First-principles data

PBE0-D3(BJ)//ωB97X-D3(BJ) run on reactant complex of the gas-phase abstraction Cu(iPr-amd) + OH → Cu(CH3CH(CH3)NC(CH2)NCH(CH3)CH3) + H2O, doublet; iPr-amd: N,N'-diisopropylacetamidinate (remark: not checked against measurements) finished: H(298 K) − ΣH(free reactants, 298 K) = -292.0 kJ/mol
PBE0-D3(BJ)//ωB97X-D3(BJ) run on reactant complex of the gas-phase ligand exchange Al(CH3CH(CH3)O)(CH3)2 + AlH3 → AlH(CH3CH(CH3)O)(CH3) + AlH2(CH3), singlet (remark: not checked against measurements) finished: H(298 K) − ΣH(free reactants, 298 K) = -195.6 kJ/mol